1. ScPtSi (#62): DFT-r2SCAN phonon-limited resistivity at 300 K along the most conductive direction (r2SCAN) 17.88 micro-ohm cm
2. MgTi4N5 (#12): DFT-r2SCAN phonon-limited resistivity at 300 K along the most conductive direction (r2SCAN) 32.79 micro-ohm cm, resistivity anisotropy ρ_max/ρ_min (r2SCAN) 1.35, ρph(77 K) from Ziman's formula with r2SCAN 2.93 micro-ohm cm, r2SCAN phonon-limited TCR at 300 K 0.442 % per K, τ_Drude (300 K, r2SCAN) 5.8 fs, unscreened plasma frequency ωp from the r²SCAN functional 4.68 eV